Simulation summary

At the DFT-r2SCAN level, Y4AsTe3 (Cmmm, #65) shows an elastic Debye temperature of 270.1 K.
According to PET-OMAD-S (machine-learned potential), IrPdO2 (R-3m) (remark: without LO-TO splitting) has a highest zone-center phonon of 660 cm⁻¹.
According to DFT-PBEsol, LuWN3 (P2_1/m, #11) (remark: without LO-TO splitting) has a highest zone-center phonon of 941 cm⁻¹.
At the rev-vdW-DF2 level, Ca4Pd4ZnAg (C2/m, #12) (remark: doubtful: it includes the strain energy of another functional's geometry) shows a formation energy of -0.7 eV per atom.
At the MACE-MPA-0 (machine-learned potential) level, Ir4P4Te3S (R3, #146) shows a lowest optical phonon at the zone centre (negative if imaginary) of 99.69 cm⁻¹.
According to SevenNet-0 (machine-learned potential), RbZn2BO3Cl2 (R32) has a formation energy of -1.9 eV per atom.
According to DFT-HSE06, CuSe2 (P6_3/mmc, #194) has a density of states within about 0.2 eV of the Fermi level of 0.352 states/eV per atom.
At the PET-OMat-S (machine-learned potential) level, CsPdBr3 (C2/m, #12) shows a bulk modulus of 6 GPa.